First-principles data

substitutional As on the N site at the 180° domain wall lying in the (10-10) plane of wurtzite AlN (the zigzag inversion boundary IDB*, charge 0, one defect per 185 Å² of wall) was studied in r2SCAN+rVV10, where its min. As bond length (most stable DW site) equals 2.23 Å, its Bader atomic charge of As in the minimum-energy configuration at the domain wall equals -2.31 e, its shortest bond length of As in the energetically favoured domain equals 2.23 Å and its net Bader charge of As in the lower-energy domain equals -2.31 e.